DFT results

With transition-state theory on optB88-vdW//r²SCAN+rVV10, we obtain for tricarbonyl(trimethylenemethane)ruthenium adsorbed on a full inhibitor layer of imidazole (bound by imidazole → C3H3N2* + ½ H2; 6.1 per nm²) on bare Cu(111) (1.48 nm² cell) (remark: not checked against measurements; with estimated vibrations) a log10 of the molecular desorption rate constant in s⁻¹ at 150 °C of 12.1.
With r²SCAN+rVV10, we obtain for the reaction Ru(EtCp)2 → C14H17Ru* + H* (by C-H scission; Ru(EtCp)2 = bis(ethylcyclopentadienyl)ruthenium) at a full inhibitor layer of p-toluidine (bound by toluidine → C7H8N* + ½ H2; 1.9 per nm²) on bare Ru(0001) (1.57 nm² cell) a reacting C-H distance at the transition state of 1.53 angstrom, a reacting H-Ru distance at the transition state of 2.53 angstrom and a reacting C-Ru distance at the transition state of 2.17 angstrom.
With r²SCAN+rVV10, we obtain for the reaction O-H* + CoCp2 → O-Co(C5H5)* + CpH (CoCp2 = bis(cyclopentadienyl)cobalt) on OH-terminated amorphous HfO₂ (6.7 OH nm⁻²) (1.19 nm² supercell) (remark: not checked against measurements; its electronic state is in doubt; one patch of a glass that a learned potential made) a reaction energy from the separated reactants to the separated products of 0.14 eV and an energy required to desorb the gaseous product of 0.63 eV.
Calculations on the reaction HfCl4 → HfCl3* + Cl* at a full inhibitor layer of butanethiol (bound by BuSH → C4H9S* + ½ H2; 5.7 per nm²), less one molecule per cell, on clean iridium (111) surface (1.59 nm² supercell) with r²SCAN+rVV10 yield a Bader charge of the reacting Hf atom at the transition state of 2.24 e and a Bader charge of the reacting Cl atom at the transition state of -0.45 e.
With transition-state theory on rev-vdW-DF2//r²SCAN+rVV10, we obtain for bis(ethylcyclopentadienyl)ruthenium adsorbed on a full inhibitor layer of octylphosphonic acid (bound by OctPO3H2 + OH* → PC8H18O3* + H2O; 4.1 per nm²) on amorphous SiO2 with 4.1 OH per nm² (1.45 nm² cell, gas at 10 Pa) (remark: not checked against measurements; one patch of a glass that a learned potential made; the slab has a lower form; with estimated vibrations) a log₁₀ of the equilibrium fractional surface coverage of the undissociated molecule at 250 °C, reactions excluded of -9.6.
Calculations on H2 adsorbed on model native oxide of W (amorphous WO₃, 4.1 OH per nm²) bearing O-MoOCl₃* from O-H* + MoOCl₄ → O-MoOCl₃* + HCl (1.46 nm² surface unit cell, gas-phase pressure of 10 Pa) with transition-state theory on optB88-vdW//r²SCAN+rVV10 (remark: not checked against measurements; one patch of a glass that a learned potential made; the precursor's own reaction is doubtful; the reference surface relaxed to a lower form) yield a log₁₀ of the equilibrium fractional surface coverage of the undissociated molecule at 250 °C, reactions excluded of -7.2.
With transition-state theory on ωB97M-V//r²SCAN+rVV10, we obtain for H2 adsorbed on Si(100)-(2×1), with one H on each dimer atom, carrying the product of Ru(PhEt)(Et-chd) → Ru(PhEt)* + Et-chd (1.18 nm² supercell) (remark: not checked against measurements; the precursor's own reaction is doubtful) an Arrhenius activation energy for molecular desorption (250 °C) of 0.03 eV, a log10 of the molecular desorption rate constant in s⁻¹ at 150 °C of 12.1, a log10 of the molecular desorption rate constant in s⁻¹ at 250 °C of 12.2, a log10 of the molecular desorption rate constant in s⁻¹ at 350 °C of 12.2 and a log10 of the molecular desorption rate constant in s⁻¹ at 450 °C of 12.2.
Calculations on the reaction [C6H5N]H* + Hf(NMe2)4 → [C6H5N]Hf(NMe2)3* + HNMe2 (Hf(NMe2)4 = tetrakis(dimethylamido)hafnium) at a full inhibitor layer of aniline (bound by aniline → C6H6N* + H*; 3.6 per nm²) on bare CoSi2(111), ending in a Si-Co-Si trilayer (1.10 nm² cell) with optB88-vdW//r²SCAN+rVV10 (remark: not checked against measurements; from a constrained structure, not a true saddle) yield an apparent activation energy relative to the separated reactants of 4.78 eV and an activation barrier from the adsorbed state of 5.78 eV.
With rev-vdW-DF2//r²SCAN+rVV10, we obtain for the reaction MoO2Cl2 → MoO2Cl2* (between the inhibitors) at a full inhibitor layer of 1-octanethiol (bound by OctSH → C8H17S* + ½ H2; 5.9 per nm²), less one molecule per cell, on clean molybdenum (110) surface (1.54 nm² supercell) (remark: not checked against measurements; the reference layer relaxed to a lower form) a reaction energy from the separated reactants to the adsorbed products of -2.76 eV.
With transition-state theory on r²SCAN+rVV10, we obtain for the reaction O-H* + MoCl5 → O-MoCl4* + HCl at a full inhibitor layer of (dimethylamino)trimethylsilane (bound by SiMe3(NMe2) + H* → SiC3H9* + C2H7N; 3.3 per nm²), less one molecule per cell, on Si₀.₅Ge₀.₅(100) with OH on each dimer's Si and H on its Ge, on alternate sides of the row (1.22 nm² surface unit cell, gas-phase pressure of 10 Pa) (remark: not checked against measurements; an electron may have moved between the precursor and the surface; one random arrangement of the alloy; with estimated vibrations) an Arrhenius activation energy of the reaction from the adsorbed state at 400 °C of 0.82 eV, a log10 of the forward prefactor in s⁻¹ at 400 °C, with the adsorbed state as the initial state of 11.6, a log10 of the forward rate constant from the adsorbed state (s⁻¹) at 400 °C of 5.5, a common logarithm of the rate coefficient for the reverse process (per second) at 400 °C of 7.1 and a log10 γ (γ = reaction probability per collision) at 400 °C of -3.6.
With r²SCAN+rVV10, we obtain for the reaction MoO2Cl2 → MoOCl2* + O* at a full inhibitor layer of pyridine (bound by pyridine → C5H4N* + ½ H2; 5.2 per nm²) on bare c-TaN(100) (distorted) (1.54 nm² supercell) (remark: not checked against measurements; the ideal slab's distortion is peculiar to this cell; the reference layer relaxed to a lower form) an apparent activation energy relative to the separated reactants of 0.42 eV, a TS energy on the inhibited surface relative to that on the uninhibited surface, each at its best site of 5.86 eV and a reaction energy from the separated reactants to the adsorbed products of -1.19 eV.
With transition-state theory on rev-vdW-DF2//r²SCAN+rVV10, we obtain for the reaction [C2H5O]* + Ru(chd)(CO)3 → [C2H5O]Ru(chd)(CO)2* + CO (Ru(chd)(CO)3 = tricarbonyl(1,3-cyclohexadiene)ruthenium) at a full inhibitor layer of ethanol (bound by EtOH → C2H5O* + ½ H2; 6.7 per nm²), less one molecule per cell, on pristine (100) surface of TiN (1.78 nm² surface unit cell, gas-phase pressure of 10 Pa) (remark: not checked against measurements; from a constrained structure, not a true saddle; with estimated vibrations) a log10 of the forward rate constant from the adsorbed state (s⁻¹) at 250 °C of -25.3.
With r²SCAN+rVV10, we obtain for tris(cyclopentadienyl)lanthanum adsorbed on a full inhibitor layer of aniline (bound by aniline → C6H6N* + ½ H2; 2.7 per nm²) on clean tungsten (110) surface (1.48 nm² supercell) (remark: not checked against measurements) a molecular ΔE_ads (negative for binding) of -1.23 eV.
With transition-state theory on optB88-vdW//r²SCAN+rVV10 (no better than guessing on published processes), we obtain for the initial uptake of (1-ethyl-1,4-cyclohexadiene)(ethylbenzene)ruthenium with no inhibitor on clean (0001) surface of cobalt in comparison with amorphous SiO₂ bearing 4.1 OH per square nanometer (precursor pressure at the surface 10 Pa) (remark: r2SCAN+rVV10 missed its lab check on sticking probabilities; first steps on ideal surfaces, not a film's selectivity; one patch of a glass that a learned potential made; the reference surface relaxed to a lower form; the slab has a lower form; this approach missed its lab check on selectivity; uptake on Co(0001) may be too high; uptake on SiO2 is rough) a log10(R_Co(0001)/R_SiO₂) for uptake at 150 °C of 0.9.
With transition-state theory on r²SCAN+rVV10, we obtain for the reaction [C6H6N]* + HfCl4 → Cl* + [C6H6N]HfCl3 at a full inhibitor layer of aniline (bound by aniline + OH* → C6H6N* + H2O; 3.3 per nm²), less one molecule per cell, on hydroxylated (0001) face of hexagonal La₂O₃ at an areal OH density of 10.0 nm⁻² (1.20 nm² surface unit cell, gas-phase pressure of 10 Pa) (remark: not checked against measurements; from a constrained structure, not a true saddle; in the adsorbed product the ligand only bridges to the surface; the constraint may raise the top; the products lie above the transition state; the slab has a lower form; the surface has many forms, and lower ones may exist; with estimated vibrations) a log10 of the net rate per site in s⁻¹ at 150 °C, ignoring competing reactions of 4.1, a log10 of the net rate per site in s⁻¹ at 250 °C, ignoring competing reactions of 4.1 and a log10 of the net rate per site in s⁻¹ at 350 °C, ignoring competing reactions of 4.1.
With rev-vdW-DF2//r²SCAN+rVV10, we obtain for the reaction [C6H5N]H* + Ru(EtCp)2 → [C6H5N]Ru(EtCp)* + EtCpH (Ru(EtCp)2 = bis(ethylcyclopentadienyl)ruthenium) at a full inhibitor layer of aniline (bound by aniline + OH* → C6H6N* + H2O; 4.3 per nm²), less one molecule per cell, on OH-terminated amorphous InGaZnO₄ (6.9 OH nm⁻²) (1.16 nm² supercell) (remark: not checked against measurements; a higher saddle may lie on the way; one patch of a glass that a learned potential made; the slab has a lower form) an apparent activation energy relative to the separated reactants of 3.29 eV.